Crystal	Method	Remark	Result
elementary step Ir(cyclo[C(CHCH3)CHCHCHCH])* → Ir* + cyclo[C(CHCH3)CHCHCHCH]* over IrAl(110) with mixed Al/Ir termination	RPBE//rev-vdW-DF2	a much lower path may exist	intrinsic activation energy of the surface step, from the adsorbed reactant 1.75 eV
the reaction C2H6* → 2 CH3* on Co/Si-terminated CoSi2(110)	optB88-vdW//rev-vdW-DF2	the same calculation in rev-vdW-DF2 missed its lab check	intrinsic activation energy of the surface step, from the adsorbed reactant 2.50 eV; TS energy vs. gas-phase reactant 2.18 eV